Computed values

Formula; Space group; System; Method; Remark; Fermi-contact hyperfine coupling a for silicon-29 [MHz]; A_dip(²⁹Si) (A∥ = A_iso + 2A_dip) [MHz]
c-Si; -; complex formed by platinum at a substitutional site and tin at a substitutional site (Pt_Si–Sn_Si), charge -1, spin 1/2, about C1 symmetry, nucleus: Si with 4 Si at 2.35 to 2.37 Å, 3.86 Å from the atom with the most spin; r2SCAN on HSE06 geometries; "sensitive to the k-mesh; rough, as it's sensitive to the k-mesh; the isotropic part lacks core polarization"; -27.3; -2.89
4H-SiC; P63mc, hexagonal; silicon-site silver (Ag_Si), 4H polytype, charge +1, spin 1, on the hexagonal site of Si, about C1 symmetry, nucleus: Si with 4 C at 1.86 to 1.89 Å, 1.86 Å from the atom with the most spin; r2SCAN on HSE06 geometries; the isotropic part lacks core polarization; 10.5; 0.17
Si2N2O; Cmc21, orthorhombic; silicon-site nickel (Ni_Si), charge +1, spin 5/2, about C1 symmetry, nucleus: Si with 1 O at 1.61 Å and 3 N at 1.70 to 1.75 Å, 3.06 Å from the atom with the most spin; r2SCAN on HSE06 geometries; the isotropic part lacks core polarization; 3.89; -0.30
monoclinic HfO2; P21/c, monoclinic; complex formed by hafnium-site silicon and hafnium-site tin (Si_Hf–Sn_Hf), charge +1, spin 1/2, about C1 symmetry, nucleus: Si with 4 O at 1.64 to 1.67 Å, part of the defect, 2.84 Å from the atom with the most spin; hybrid DFT (HSE06); the isotropic part lacks core polarization; 16.1; -0.61
zircon-type HfSiO4; -; complex formed by oxygen-site fluorine and an oxygen-site vacancy (F_O–V_O), charge -2, spin 1/2, about Cs symmetry, nucleus: Si with 4 O at 1.64 to 1.70 Å, 2.74 Å from the atom with the most spin; DD-PBE0 on HSE06 geometries; the isotropic part lacks core polarization; 7.04; 0.75
beta-Si3N4; P63/m, hexagonal; silver in an interstitial position (Ag_i), charge 0, spin 1/2, about C3h symmetry, nucleus: Si with 4 N at 1.73 to 1.74 Å, 6.05 Å from the atom with the most spin, mean of 6 alike; PBEsol on HSE06 geometries; the isotropic part lacks core polarization; -3.30; -0.05
cubic Y2O3; Ia-3; Si on Y's site, charge 0, spin 1/2, on the Y site with 6 O at a mean 2.28 Å, about C1 symmetry, nucleus: Si with 4 O at 1.66 to 1.69 Å, part of the defect, 3.77 Å from the atom with the most spin; DD-PBE0 on HSE06 geometries; "this charge is never the stable one; the isotropic part lacks core polarization"; -23.2; -0.79
α-quartz SiO2; P3221, trigonal; complex formed by oxygen-site carbon and copper in an interstitial position (C_O–Cu_i), charge +2, spin 1/2, about C1 symmetry, nucleus: Si with 3 O at 1.59 to 1.60 Å and 1 C at 1.85 Å, 1.85 Å from the atom with the most spin; r2SCAN on HSE06 geometries; "may be spin-contaminated; the isotropic part lacks core polarization"; 31.8; -2.15
zinc-blende SiGe; F-43m; Ag on Si's site, an ordered alloy, charge -2, spin 1/2, about C1 symmetry, nucleus: Si with 4 Ge at 2.40 Å, 6.04 Å from the atom with the most spin; r2SCAN on HSE06 geometries; the isotropic part lacks core polarization; -16.5; -2.30
wurtzite AlN; -; complex formed by aluminum-site silicon and an aluminum-site vacancy (Si_Al–V_Al), charge -1, spin 1/2, about C1 symmetry, nucleus: Si with 4 N at 1.68 to 1.81 Å, part of the defect, 5.02 Å from the atom with the most spin; r2SCAN on HSE06 geometries; the isotropic part lacks core polarization; -0.59; -0.15
ZrSiO4; I41/amd; vacancy of O next to a vacancy of O, charge -3, spin 1/2, about C1 symmetry, nucleus: Si with 4 O at 1.59 to 1.64 Å, 3.21 Å from the atom with the most spin; DD-PBE0 on HSE06 geometries; the isotropic part lacks core polarization; -18.3; -1.19